HISS gives an O vacancy with added H near the interface of orthorhombic Hf0.5Zr0.5O2(100) on amorphous SiO2 (3.0 Å into the orthorhombic Hf0.5Zr0.5O2 from interface 1) (remark: one site in one model; a metastable level in HSE06; the passivant doesn't stay bonded at the defect; a nearby site is lower; a lower state of another sort isn't counted; the same calculation in HSE06 missed its lab check) a transition level above valence band of orthorhombic Hf0.5Zr0.5O2 (+2/+1) of 1.90 eV.